Simulation summary

Formula  Space group  Case  Method  Remark  Result
ordered In0.25Ga0.75Te  No. 186  neutral V_Te, Te-rich conditions  r2SCAN+rVV10  -  formation energy 1.6 eV
(010) NaTl7Ti8W8O40F8 surface  No. 8  -  DFT-r2SCAN  perhaps lowered by a distortion  E_surf 0.7 J m-2
Hf3SnO8  No. 3  -  derived from a search for surface states (r2SCAN)  -  semilocal Eg(surface)/Eg(bulk) 77 %
ScRh16Pt7  No. 8  -  DFT-r2SCAN  -  total magnetic moment per atom 0.0 μB per atom
Ti2TcCo  No. 225  -  DFT-r2SCAN  -  K0 189 GPa
CdIn4Sb4Se  No. 160  -  DFT-HSE06  -  calculated band gap 0.2 eV
K2Cu4S3  No. 12  -  DFT-r2SCAN  -  volume per atom 19 A^3/atom
(001) CoCu3Al4 surface  No. 123  -  DFT-r2SCAN  -  E_surf 1.4 J m-2